DFT results

EAM (force field) run on monoclinic CoPt2Ni8 in C2/m, (010) biaxial strain, ε = -0.5% finished: energy relative to the unstrained cell = 0.342 meV/atom, mean in-plane stress, positive in tension = -0.973 GPa
spline MEAM (force field) run on cubic molybdenum (Mo) in Im-3m, +2.4% strain along [001], no Poisson relaxation finished: energy relative to the unstrained cell = 11.64 meV/atom, uniaxial stress, positive in tension = 9.609 GPa
SevenNet-0 (machine-learned potential) run on tetragonal WCo2Ni in P4/mmm, +2.4% strain along [001], no Poisson relaxation finished: energy relative to the unstrained cell = 7.066 meV/atom, uniaxial stress, positive in tension = 7.808 GPa
SCAN run on Ga3AlPAs3 in Pmm2, +3% uniaxial strain along [100] finished: energy relative to the unstrained cell = 7.381 meV/atom, uniaxial stress, positive in tension = 3.560 GPa
r2SCAN run on rhombohedral BC2V6 in R-3, +1% (0001) biaxial strain, out-of-plane dimension fixed (remark: doubtful) finished: energy relative to the unstrained cell = 3.753 meV/atom
PET-MAD-S 1.6 (machine-learned potential) run on trigonal BaSr2RuSb2O6 in P3m1, (0001) biaxial strain, ε = +1% finished: energy relative to the unstrained cell = 1.673 meV/atom, mean in-plane stress, positive in tension = 1.633 GPa
rev-vdW-DF2 run on Cu4HfZrSe6 in Pm, -1.6% uniaxial strain along [010] finished: energy relative to the unstrained cell = 1.896 meV/atom, uniaxial stress, positive in tension = -1.729 GPa
r2SCAN run on orthorhombic PbSn2Se3 in Immm, +2.25% (001) biaxial strain, out-of-plane dimension fixed finished: energy relative to the unstrained cell = 9.869 meV/atom, mean in-plane stress, positive in tension = 2.401 GPa
rigid-ion Morse (force field) run on rhombohedral Mg4Zn3O7 in R-3m, (0001) biaxial strain, ε = -2% finished: energy relative to the unstrained cell = 8.967 meV/atom, mean in-plane stress, positive in tension = -7.975 GPa
PET-OMat-S (machine-learned potential) run on monoclinic Ti2NbTe4 in C2/m, (001) biaxial strain, ε = +2.25% finished: energy relative to the unstrained cell = 8.241 meV/atom, mean in-plane stress, positive in tension = 2.188 GPa
MACE-MPA-0 (machine-learned potential) run on rhombohedral Sr3BiO6 in R-3, -0.5% [0001] uniaxial strain finished: energy relative to the unstrained cell = 0.114 meV/atom, uniaxial stress, positive in tension = -0.424 GPa
MACE-MPA-0 (machine-learned potential) run on orthorhombic Nb5Pb in Cmmm, (010) biaxial strain, ε = +0.5% finished: energy relative to the unstrained cell = 0.724 meV/atom, mean in-plane stress, positive in tension = 1.202 GPa
PET-OMAD-S (machine-learned potential) run on tetragonal Au4Cu3In in I4/mmm, +1.6% [100] uniaxial strain finished: energy relative to the unstrained cell = 0.559 meV/atom, uniaxial stress, positive in tension = 0.710 GPa
r2SCAN run on rhombohedral KBe2BO3F2 in R-3c, [11-20], [0001] shear strain component = +4.5% finished: energy relative to the unstrained cell = 1.665 meV/atom, shear stress = 1.015 GPa
PET-OMat-S (machine-learned potential) run on orthorhombic ordered PbSnS1.5Te0.5 in Pmm2, -3.6% strain along [100], no Poisson relaxation finished: energy relative to the unstrained cell = 8.081 meV/atom, uniaxial stress, positive in tension = -2.609 GPa
PET-OMAD-S (machine-learned potential) run on double perovskite Ba2YSbO6 in Fm-3m, [110], [001] shear strain component = +4.5% finished: energy relative to the unstrained cell = 6.048 meV/atom, shear stress = 3.035 GPa